CoPtZn₂ (No. 225), (110) surface plane, 4.2 Å thick film | DFT-r2SCAN | vacuum work function: 4.55 eV
Y2CoMnO6 (P21/c), (010) surface, 8.3 Å film | DFT-HSE06 | vacuum work function: 5.39 eV
Mg₂YAu₂ (No. 139), (100) surface plane, 8.1 Å thick film | DFT-PBEsol | vacuum work function: 3.71 eV
Hf₅In₂ (No. 12), (100) surface plane, 18.9 Å thick film | DFT (LDA) | vacuum work function: 3.94 eV
LaPt, (110)-oriented slab, t ≈ 13 Å, outermost La atoms replaced with Sm | DFT-PBEsol | vacuum work function: 3.32 eV
Ti4TaRu3Al2 (P4mm), (110) surface, 6.4 Å film | DFT-HSE06 | vacuum work function: 4.60 eV
MgAg₅Ga₆ (No. 12), (010) surface plane, 8.8 Å thick film | DFT-r2SCAN | vacuum work function: 4.27 eV
BaSrAu4 (P6/mmm), (11-20) surface, 7.1 Å film | DFT-HSE06 | vacuum work function: 3.17 eV
BaPdGe (No. 198), (110) surface plane, 14.3 Å thick film | DFT-PBEsol | vacuum work function: 2.47 eV
Ir₆NiGa₅, (001)-oriented slab, thickness ≈ 13 Å, indexed as {110} in the underlying cubic cell, Al substituted for the outermost Ga | DFT (LDA) (remark: doubtful) | vacuum work function: 5.29 eV
SrAgIn₂ (No. 166), (112̄0) surface plane, 4.7 Å thick film | DFT (LDA) | vacuum work function: 3.88 eV
SrIrIn₂, (001)-oriented slab, slab thickness of about 8 Å | DFT (LDA) | vacuum work function: 3.76 eV
V₂Ru₂Ga (No. 63), (110) surface plane, 11.9 Å thick film | OFR2 | vacuum work function: 3.75 eV
TaNiGa (P-6m2), (11-20) surface, 10.3 Å film | DFT-r2SCAN | vacuum work function: 4.73 eV
LaRhNiSnSb (No. 129), (100) surface plane, 8.8 Å thick film | r2SCAN+rVV10 | vacuum work function: 4.05 eV
Sc₂SbBi (No. 57), (010) surface plane, 10.8 Å thick film | sX-LDA (remark: doubtful: this k-mesh is coarse for a metal) | vacuum work function: 4.85 eV
Fe4Pt2Pd2Ni, (100) film, about 11 Å thick (on the ordered crystal's own axes), with Co for the outermost Pd | DFT-PBEsol | vacuum work function: 4.53 eV
Pb₈Te, (001)-oriented slab, t ≈ 10 Å, outermost Pb atoms replaced with Sr | DFT-r2SCAN | vacuum work function: 3.35 eV
Nb₂Ru, (001)-oriented slab, t ≈ 10 Å, outermost Nb atoms replaced with V | MS0 | vacuum work function: 3.86 eV
Nb₄ZnSi (No. 124), (101) surface plane, 7.8 Å thick film | OFR2 | vacuum work function: 3.98 eV
Pt4CuGa (C2/m), (110) surface, 10.8 Å film | DFT-r2SCAN | vacuum work function: 4.87 eV
PtPd4 (I4/m), (110) surface, 4.3 Å film | DFT-HSE06 | vacuum work function: 4.73 eV
PtSbSe (No. 31), (110) surface plane, 9.6 Å thick film | r2SCAN+D3(BJ) | vacuum work function: 4.75 eV
Cr₂Rh₂C, (101̄1)-oriented slab, thickness ≈ 9 Å, indices referred to the ordered cell, Mo substituted for the outermost Cr | OFR2 | vacuum work function: 4.41 eV
Ca3YZr2N6, (010) film, about 10 Å thick ({11-20} on the underlying hexagonal axes), with Mg for the outermost Ca | DFT-r2SCAN | vacuum work function: 4.72 eV
La₈Ag₂Al (No. 12), (110) surface plane, 9.8 Å thick film | BLYP | vacuum work function: 1.51 eV
Mg₄Pt₂GaGe, (112̄0)-oriented slab, thickness ≈ 11 Å, indices referred to the ordered cell, Cd substituted for the outermost Mg | WC | vacuum work function: 4.33 eV
Y₃IrAg₂ (No. 164), (101̄0) surface plane, 8.6 Å thick film | vdW-DF-C09 | vacuum work function: 2.90 eV
Ba₃Mg₂ (No. 123), (101) surface plane, 8.4 Å thick film | HSE03 | vacuum work function: 2.63 eV
UCuSb₂ (No. 129), (100) surface plane, 4.3 Å thick film | DFT-r2SCAN | vacuum work function: 4.60 eV
Au (Im-3m), (311) surface, 12.2 Å film | HISS | vacuum work function: 5.27 eV; vs expt.: Au (Fm-3m): work function = 5.3 eV
PtAg₃ (No. 166), (112̄0) surface plane, 8.4 Å thick film | DFT-r2SCAN | vacuum work function: 4.24 eV